Calculated properties

## chalcopyrite MgGeAs₂, gap: HSE06, wavelength: 589, thickness: 500
r²SCAN with independent particles and HSE06's gap results
spread of the onset of absorption between polarisations: 0.22 eV
absorption coefficient at 589 nm: 4.41 per μm
limiting solar efficiency of a film 500 nm thick: 26.4 %
electronic permittivity by independent particles: 9.78

## Ag2ZnSiTe4 [I-4], gap: HSE06, wavelength: 589, thickness: 500
r²SCAN with independent particles and HSE06's gap results
spread of the onset of absorption between polarisations: 0.17 eV
absorption coefficient at 589 nm: 5.05 per μm
limiting solar efficiency of a film 500 nm thick: 26.8 %
electronic permittivity by independent particles: 8.66

## wurtz-stannite Cu₂MgSiSe₄, gap: HSE06, wavelength: 589, thickness: 500
r²SCAN+rVV10 with independent particles and HSE06's gap results
spread of the onset of absorption between polarisations: 0.19 eV
absorption coefficient at 589 nm: 0.00 per μm
limiting solar efficiency of a film 500 nm thick: 15.4 %
electronic permittivity by independent particles: 6.59

## Ca12 Fe8 O48 Si4 Ti1 Zr7 [P-1], gap: own, wavelength: 589, thickness: 500
r²SCAN+U with independent particles and r²SCAN+U's gap results
spread of the onset of absorption between polarisations: 0.15 eV
absorption coefficient at 589 nm: 0.00 per μm
limiting solar efficiency of a film 500 nm thick: 2.6 %
electronic permittivity by independent particles: 4.07
Abbe number: 16.6